Computed values

According to DFT (PBEsol), Bi2Ca12PSb3O3 in Fmm2, #42 has a ΔH_mix relative to Ca4BiSbO (I4mm) and Ca4PSbO (I4mm) of 5.780 meV per atom and a mh* (harmonic average over directions) of 0.240 m_e.
According to DFT (PBEsol), BiCa12P2Sb3O3 in Fmm2, #42 has a ΔH_mix relative to Ca4BiSbO (I4mm) and Ca4PSbO (I4mm) of 4.930 meV per atom and a mh* (harmonic average over directions) of 0.279 m_e.